RuSi in Pm-3m, in shear on (112) along [11-1], other stresses relaxed by r2SCAN (remark: past the first instability in r2SCAN) => shortest Ru–Si bond length at peak stress among bonds present in the unstrained crystal 2.44 Å, longest Ru-Si distance at maximum stress among pairs that are neighbours in the undeformed lattice 2.99 Å, d_min(Ru–Ru) at peak stress (neighbor pairs of the unstrained lattice) 2.84 Å, maximum Ru-Ru distance at maximum stress among pairs that are neighbors at zero strain 3.08 Å, d_min(Si–Si) at peak stress (neighbor pairs of the unstrained lattice) 2.84 Å, maximum Si-Si distance at maximum stress among pairs that are neighbors at zero strain 3.08 Å